r2SCAN+rVV10 gives the reaction Ru(tmm)(CO)3 → Ru(tmm)(CO)2* + CO (Ru(tmm)(CO)3 = tricarbonyl(trimethylenemethane)ruthenium) at a full inhibitor layer of trimethoxy(propyl)silane (bound by Si(nPr)(OMe)3 + H* → SiC5H13O2* + CH4O; 2.0 per nm²) on amorphous WO3 with 4.1 OH per nm² (a model of tungsten's native oxide) (1.46 nm² cell) (remark: not checked against measurements; an unconfirmed saddle; one patch of a glass that a learned potential made) a transition-state energy (relative to the separated reactants) of 1.53 eV, an activation barrier (from the adsorbed state) of 2.09 eV and a shift of the transition-state energy by the inhibitor (inhibited less uninhibited surface, each at its best site) of 0.60 eV. optB88-vdW//r2SCAN+rVV10 gives the reaction Hf(MeCp)2Me(OMe) → Hf(MeCp)2(OMe)* + Me* (Hf(MeCp)2Me(OMe) = methoxo(methyl)bis(methylcyclopentadienyl)hafnium) at a full inhibitor layer of bis(dimethylamino)dimethylsilane (bound by SiMe2(NMe2)2 → SiC6H17N2* + ½ H2; 1.9 per nm²) on bare Ru(0001) (1.57 nm² cell) (remark: not checked against measurements; an unconfirmed saddle; the inhibitors move aside, over an unknown barrier) a transition-state energy (relative to the separated reactants) of 0.76 eV, an activation barrier (from the adsorbed state) of 1.77 eV and a shift of the transition-state energy by the inhibitor (inhibited less uninhibited surface, each at its best site) of 2.07 eV. ωB97M-V//r2SCAN+rVV10 gives the reaction O-H* + HfCl4 → O-HfCl3* + HCl at a full inhibitor layer of acetic acid (bound by AcOH + OH* → C2H3O2* + H2O; 3.4 per nm²) on amorphous SiO2 with 4.1×10¹⁴ OH/cm² (surface cell area 1.45 nm²) (remark: not checked against measurements; one patch of a glass that a learned potential made; the slab has a lower form) a transition-state energy (relative to the separated reactants) of -0.24 eV, an activation barrier (from the adsorbed state) of 1.21 eV, a shift of the transition-state energy by the inhibitor (inhibited less uninhibited surface, each at its best site) of 0.47 eV and a reaction energy (from the separated reactants to the separated products) of -0.39 eV. rev-vdW-DF2//r2SCAN+rVV10 gives the reaction Hf(OtBu)4 → C16H35HfO4* + H* (by C-H scission; Hf(OtBu)4 = tetrakis(tert-butoxo)hafnium) at a full inhibitor layer of pyridine (bound by pyridine → C5H4N* + ½ H2; 4.7 per nm²), less one molecule per cell, on bare W(110) (1.48 nm² cell) (remark: not checked against measurements; the inhibitors move aside, over an unknown barrier) a transition-state energy (relative to the separated reactants) of 0.49 eV, an activation barrier (from the adsorbed state) of 1.63 eV, a shift of the transition-state energy by the inhibitor (inhibited less uninhibited surface, each at its best site) of 2.71 eV and a reaction energy (from the separated reactants to the adsorbed products) of 0.14 eV. HSE06-D3(BJ)//r2SCAN+rVV10 predicts that the reaction [C5HF6O2]* + Ru(EtCp)2 → EtCp* + [C5HF6O2]Ru(EtCp) (Ru(EtCp)2 = bis(ethylcyclopentadienyl)ruthenium) at a full inhibitor layer of hexafluoroacetylacetone (enol) (bound by Hhfac + NH2* → C5HO2F6* + NH3; 1.7 per nm²) on a-Si3N4 with an areal density of 4.3 per nm² for NH2 and 4.3 per nm² for NH (surface cell area 1.16 nm²) (remark: not checked against measurements; from a constrained structure, not a true saddle; its edge-sharing tetrahedra may be unusually reactive; one patch of a glass that a learned potential made; the slab has a lower form) has a transition-state energy (relative to the separated reactants) of 4.89 eV and an activation barrier (from the adsorbed state) of 5.48 eV. r2SCAN on r2SCAN+rVV10 geometries predicts that the reaction Si-CH3 + H2 → Si-H + CH4 of one molecule with one Si-CH3 bond in OSG (SiCOH) with two methyl groups per three Si atoms (modeled as Si27C18O45H54) (attack on Si bonded to 3 O and 1 C, cleaving one 1.83 Å bond to C that carries 3 H and 1 Si, at 110°, 111° and 113° to that bond, site chosen for low TS energy) (remark: barely checked against measurements; the glass is a bond-switching model; other bonds change too; probably about 0.2 eV too low, to judge by coupled cluster on molecules) has a transition-state energy (relative to the free gas and the empty glass) of 2.91 eV and an activation barrier (from the molecule's lowest state beside the bond) of 2.87 eV. rev-vdW-DF2//r2SCAN+rVV10 predicts that the reaction Hf(NO3)4 → Hf(NO3)3* + NO3* on amorphous Al2O3 with 7.2 OH per nm² (1.11 nm² cell) (remark: r2SCAN+rVV10 missed its lab check on barriers; a lower path may exist; one patch of a glass that a learned potential made; other bonds change too; the slab has a lower form) has a transition-state energy (relative to the separated reactants) of -0.29 eV. r2SCAN+rVV10 gives the reaction Si-H* + Mo(NMe2)4 → Si-Mo(NMe2)3* + HNMe2 (Mo(NMe2)4 = tetrakis(dimethylamido)molybdenum) on Si(100)-(2×1), with one H on each dimer atom (1.18 nm² cell) (remark: this method missed its lab check on barriers; a higher saddle may lie on the way) a transition-state energy (relative to the separated reactants) of -0.01 eV.